First-principles data

Calculations on ZrO2 in P42/nmc with AM05 (remark: doubtful: it includes the strain energy of another functional's geometry) yield an energy difference ΔE with respect to the fluorite structure of -23.03 meV atom⁻¹.
With LDA, we obtain for rutile HfO2 in P42/mnm (remark: doubtful: it includes the strain energy of another functional's geometry) an energy difference ΔE with respect to the fluorite structure of 23.80 meV atom⁻¹.